DFT results

Ca5AuZn2 (I4/mcm), (101) surface, ending in Ca over Zn / r2SCAN meta-GGA / WF: 2.9 eV
Rb3MnH5 (I4/mcm), (100) slab, Rb-terminated, with 2 H beneath / r2SCAN meta-GGA / directionally averaged tensile surface stress: 0.0 N/m